r2SCAN predicts that aluminum on the hafnium site adjacent to calcium on the hafnium site in monoclinic HfO$_2$ in P2$_1$/c (charge -3) (remark: such values missed their lab check) has an initial-state O 1s binding-energy shift from the perfect crystal (one atom 4.3 Å from the defect's centre) of -0.97 eV.
r2SCAN gives lanthanum on the hafnium site adjacent to magnesium on the hafnium site in HfZrO$_4$ in Pc (polar orthorhombic phase, Hf and Zr in alternate (001) planes, charge -1) (remark: such values missed their lab check) an initial-state O 1s binding-energy shift from the perfect crystal (one atom 2.9 Å from the defect's centre) of 2.42 eV, an initial-state O 1s binding-energy shift from the perfect crystal (one atom 3.2 Å from the defect's centre) of -0.41 eV, an initial-state O 1s binding-energy shift from the perfect crystal (one atom 3.3 Å from the defect's centre) of -0.26 eV, an initial-state O 1s binding-energy shift from the perfect crystal (one atom 3.7 Å from the defect's centre) of -0.04 eV, an initial-state O 1s binding-energy shift from the perfect crystal (mean over 2 atoms 3.8 Å from the defect's centre) of -0.43 eV and an initial-state O 1s binding-energy shift from the perfect crystal (one atom 4.0 Å from the defect's centre) of -0.26 eV.